{"compound": "NiBiTe", "space_group": "P3m1, No. 156", "system": "(11-20) facet, 4.0 Å film", "method": "r²SCAN", "mean distance to the nearest neighbour [Å]": 2.495, "distance between the film's outermost nuclei [Å]": 2.354, "shortest distance between two atoms [Å]": 2.461}
{"compound": "Heusler MnPd2In", "system": "(1 1 0) facet, 8.9 Å film", "method": "r²SCAN", "mean distance to the nearest neighbour [Å]": 2.698, "distance between the film's outermost nuclei [Å]": 7.143, "shortest distance between two atoms [Å]": 2.643}
{"compound": "Ba3Cu2O5", "system": "(010) film, about 8 Å thick (on the ordered crystal's own axes), with Sr for the outermost Ba", "method": "GGA-PBEsol", "mean distance to the nearest neighbour [Å]": 2.088, "height between the outermost atoms [Å]": 6.700, "distance from a replaced site to the nearest atom of the rest of the film [Å]": 2.483}
{"compound": "VNi2Al", "space_group": "P4/mmm, No. 123", "system": "(1 1 0) facet, 7.5 Å film", "method": "GGA-PBEsol", "mean distance to the nearest neighbour [Å]": 2.406, "distance between the film's outermost nuclei [Å]": 6.091, "shortest distance between two atoms [Å]": 2.346}